Calculated properties

Within r2SCAN+rVV10, the band of the Hf-C stretch of CH3 bonded to Hf (mixed with the Hf-O stretch of O bonded to C and Hf; one mode per cell) at the reacting site after the step O-H* + Hf(MeCp)2Me(OMe) → O-Hf(MeCp)Me(OMe)* + MeCpH on alpha-cristobalite SiO2 (101) surface carrying 4.9 × 10¹⁴ single silanols/cm² (1.6 nm² cell) (remark: not checked against measurements; the product may have lower forms) is found to have an infrared intensity (per cell, field normal to the surface) of 0.2 km/mol.